Computed values

formula; symmetry; system; functional; remark; E_form [eV]
ordered Sn0.0625Si0.4375Ge0.5; P3m1; Sn_Si× defect (site 1 of 3), supercell size: 32 atoms, reference: pure elements; PBEsol; -; 0.20
Mg3YZn3; P63/m; Mg_Y× defect, supercell size: 28 atoms, reference: pure elements; HSE06; doubtful: it includes the strain energy of another functional's geometry; 0.99
CuInSn; P4/nmm; neutral Cu-on-In antisite, 24-atom cell, from the pure elements; r2SCAN; -; 0.85
CsAuTeSe2; C2/c; neutral Au-on-Te antisite, 30-atom cell, from the pure elements; HSE06; doubtful: it includes the strain energy of another functional's geometry; 0.82
KAuCdSe2; P-1; V_Se× defect, supercell size: 30 atoms, reference: pure elements; r2SCAN; -; 2.09
ordered Hg0.5Mg0.5Te; R3m; Te_Hg× defect, supercell size: 28 atoms, reference: pure elements; LAK; doubtful: it includes the strain energy of another functional's geometry; 1.39
ordered Mg0.4Cd0.4Hg0.2Te; C2; Te_Cd× defect, supercell size: 30 atoms, reference: pure elements; r2SCAN+SOC; doubtful: it includes the strain energy of another functional's geometry; 2.46
Ta2WAl; P4/mmm; neutral Ta-on-W antisite, 32-atom cell, from the pure elements; PET-MAD-S 1.6 (machine-learned potential); -; 0.04
Li2MnI5; Cm; V_Li× defect, supercell size: 32 atoms, reference: pure elements; r2SCAN+rVV10; doubtful: it includes the strain energy of another functional's geometry; 3.39
TiNbCo8Al2; P3m1; neutral Co-on-Al antisite (next to 3 Al, 12 Co and 1 Ti), 36-atom cell, from the pure elements; r2SCAN; doubtful; 0.93
InGa3Sb4; R3m; neutral Sb vacancy (site 8 of 8), 48-atom cell, from the pure elements; SevenNet-0 (machine-learned potential); -; 1.78
MgPd7As2Te2; I4/mmm; neutral Te-on-Pd antisite (6-fold site), 24-atom cell, from the pure elements; PET-OMat-S (machine-learned potential); -; 1.85
In3PAs2; P63mc; V_P× defect, supercell size: 36 atoms, reference: pure elements; PBEsol; -; 2.22
Ga3Al3P4As2; Cm; Ga_As× defect (site 2 of 2), supercell size: 36 atoms, reference: pure elements; LDA; doubtful: it includes the strain energy of another functional's geometry; 2.59
Ti5Mo3C2N2; C2; V_N× defect, supercell size: 36 atoms, reference: pure elements; PBEsol; -; 3.91
Hf2ZrNbN4; Pmm2; V_Nb× defect, supercell size: 32 atoms, reference: pure elements; HSE06; doubtful: it includes the strain energy of another functional's geometry; 0.80
AlB2-type UB2; -; V_B× defect, uranium-rich, 36 atoms/cell; r2SCAN; -; 2.59
Sc3C2Sb; P63/mmc; V_Sc× defect (6-fold site), supercell size: 36 atoms, reference: pure elements; HSE06; doubtful: it includes the strain energy of another functional's geometry; 9.45
Hg3S2Se; Cm; V_Hg× defect (next to 3 S and 1 Se), supercell size: 36 atoms, reference: pure elements; HSE06; doubtful: it includes the strain energy of another functional's geometry; 3.21
ZrSn3S7Se; P1; V_S× defect (site 6 of 7), supercell size: 24 atoms, reference: pure elements; MACE-MPA-0+D3(BJ) (machine-learned potential); -; 1.80
ordered CdSe0.5Te0.5; Pm; V_Cd× defect (site 4 of 6), supercell size: 24 atoms, reference: pure elements; MACE-MPA-0 (machine-learned potential); -; 1.90
Sr2Au4AgZn3; P-4m2; V_Zn× defect (4-fold site), supercell size: 30 atoms, reference: pure elements; PBEsol; -; 0.86
Pb6SSe4Te; P1; S_i× defect, supercell size: 36 atoms, reference: pure elements; PBEsol; -; 0.88
Li2CaHfF8; I-4; Hf_i× defect, supercell size: 24 atoms, reference: pure elements; r2SCAN+rVV10; -; 5.56
ZrTiCSe; P-6m2; V_Se× defect (next to 6 Zr), supercell size: 32 atoms, reference: pure elements; PET-OMat-S (machine-learned potential); -; 3.13
Ca2HgBr6; C2/m; Hg_i× defect, supercell size: 27 atoms, reference: pure elements; HSE06+D3(BJ); doubtful: it includes the strain energy of another functional's geometry; 0.78
Pt6GaGe; I-42m; V_Ga× defect, supercell size: 32 atoms, reference: pure elements; PET-MAD-S 1.6 (machine-learned potential); -; 2.60
CaLa2Te3; P-3m1; La_i× defect, supercell size: 24 atoms, reference: pure elements; r2SCAN+SOC; -; 3.11
V2HfTa2C5; R3m; Vac_V× defect (site 1 of 2), supercell size: 40 atoms, reference: pure elements; r2SCAN-L; doubtful: it includes the strain energy of another functional's geometry; 4.42
Ti2PtNiCu2Al2; P-4m2; Ti_Ni× defect, supercell size: 32 atoms, reference: pure elements; SevenNet-0 (machine-learned potential); -; 0.65
BaOsTeO6; P312; neutral O vacancy, 27-atom cell, from the pure elements; HSE06; doubtful: it includes the strain energy of another functional's geometry; 3.70
Sn2Ge4SeTe5; Pm; V_Te× defect (site 3 of 5), supercell size: 24 atoms, reference: pure elements; LDA; doubtful: it includes the strain energy of another functional's geometry; 1.58